Simulation summary

With r2SCAN+rVV10, we obtain for (1,3-cyclohexadiene)(methylcyclopentadienyl)iridium adsorbed on amorphous SiO2 with 4.1 OH per nm² (1.45 nm² cell) (remark: not checked against measurements; one patch of a glass that a learned potential made; the slab has a lower form) an E_ads of the molecule (negative = bound) of -1.14 eV.

Calculations on the reaction O-H* + Si(nPr)Cl3 → O-Si(nPr)Cl2* + HCl (Si(nPr)Cl3 = trichloro(propyl)silane) on amorphous HfO2 with 6.7 OH per nm² (1.19 nm² cell) with r2SCAN+rVV10 (remark: this method missed its lab check on barriers; a higher saddle may lie on the way; one patch of a glass that a learned potential made; other bonds change too; the saddle may be that of another motion) yield an energy of the transition state with respect to the separated reactants of -0.53 eV and a largest on-path barrier, referenced to a local minimum along the path of 0.87 eV.

Calculations on the reaction [C6H6N]* + Ru(EtCp)2 → EtCp* + [C6H6N]Ru(EtCp) (Ru(EtCp)2 = bis(ethylcyclopentadienyl)ruthenium) at a full inhibitor layer of aniline (bound by aniline → C6H6N* + ½ H2; 3.9 per nm²) on clean (100) facet of Cu (1.01 nm² supercell) with optB88-vdW//r2SCAN+rVV10 (remark: not checked against measurements; a higher saddle may lie on the way; a surface atom is drawn up, over an unknown barrier; an inhibitor lifts off the surface, over an unknown barrier; from a constrained structure, not a true saddle; the true top may be higher) yield an energy of the transition state with respect to the separated reactants of 2.91 eV.

Calculations on the reaction EtI → C2H4I* + H* (by C-H scission, with the H going to the surface's N; EtI = iodoethane) on clean TiN(100) (1.16 nm² supercell, gas pressure 10 Pa) with transition-state theory on r2SCAN+rVV10 (remark: this method missed its lab check on sticking probabilities; a lower path may exist; with estimated vibrations) yield a base-10 logarithm of the Arrhenius A factor for reaction from the adsorbed precursor state in s⁻¹ at 250 °C of 12.9 and a log k (base 10, k in s⁻¹) for the surface reaction from the adsorbed state at 250 °C of 3.0.

With transition-state theory on HSE06-D3(BJ)//r2SCAN+rVV10, we obtain for the reaction Ru(PhEt)(Et-chd) → Ru(PhEt)* + Et-chd (Ru(PhEt)(Et-chd) = (1-ethyl-1,4-cyclohexadiene)(ethylbenzene)ruthenium) on bare noncrystalline Al2O3 (1.11 nm² supercell, gas pressure 10 Pa) (remark: r2SCAN+rVV10 missed its lab check on sticking probabilities; a higher saddle may lie on the way; a lower path may exist; crowded by its periodic images; includes a rearrangement of the surface; one patch of a glass that a learned potential made; the saddle may be that of another motion) a base-10 logarithm of the per-site net rate in s⁻¹ at 150 °C, assuming no competing reactions of -5.3, a base-10 logarithm of the per-site net rate in s⁻¹ at 250 °C, assuming no competing reactions of -1.3, a base-10 logarithm of the per-site net rate in s⁻¹ at 350 °C, assuming no competing reactions of 1.1 and a base-10 logarithm of the per-site net rate in s⁻¹ at 450 °C, assuming no competing reactions of 1.3.

With r2SCAN+rVV10, we obtain for the reaction [C6H5N]H* + Ru(EtCp)2 → [C6H5N]Ru(EtCp)* + EtCpH (Ru(EtCp)2 = bis(ethylcyclopentadienyl)ruthenium) at a full inhibitor layer of aniline (bound by aniline → C6H6N* + ½ H2; 3.0 per nm²) on clean (111) facet of Rh (0.99 nm² supercell) (remark: r2SCAN+rVV10's magnetism here may be an artefact) a d(H–C) of the reacting pair at the TS of 1.22 Å, a d(Ru–N) of the reacting pair at the TS of 2.02 Å, a d(N–H) of the reacting pair at the TS of 1.53 Å, a shortest reacting Ru–C distance at the TS (of 5) of 2.18 Å and a transition-state Ru···C separation, maximum of 5 reacting pairs of 3.01 Å.

With transition-state theory on rev-vdW-DF2//r2SCAN+rVV10, we obtain for MoO2Cl2 adsorbed on a full inhibitor layer of butanethiol (bound by BuSH → C4H9S* + ½ H2; 5.7 per nm²) on 0.25 ML O(hcp)/Ru(0001) in the (2×2) phase (1.76 nm² supercell) (remark: not checked against measurements; with estimated vibrations) a decadic logarithm of the molecular desorption rate constant in s⁻¹ at 250 °C of 13.0.

With transition-state theory on rev-vdW-DF2//r2SCAN+rVV10, we obtain for bis(diethylamino)silane adsorbed on a full inhibitor layer of aniline (bound by aniline → C6H6N* + ½ H2; 2.7 per nm²) on clean (110) facet of W (1.48 nm² supercell, gas pressure 10 Pa) (remark: not checked against measurements; with estimated vibrations) a log10 θ_mol,eq (fractional, non-reactive) at 250 °C of -8.4.

Calculations on H2O adsorbed on a full inhibitor layer of ethanol (bound by EtOH + OH* → C2H5O* + H2O; 3.4 per nm²) on amorphous MoO3 with 4.1 OH/nm² (model of the native oxide on Mo) (1.46 nm² supercell, gas pressure 10 Pa) with transition-state theory on HSE06-D3(BJ)//r2SCAN+rVV10 (remark: r2SCAN+rVV10 missed its lab check on layers' densities and losses; one patch of a glass that a learned potential made) yield a log10 θ_mol,eq (fractional, non-reactive) at 250 °C of -12.0.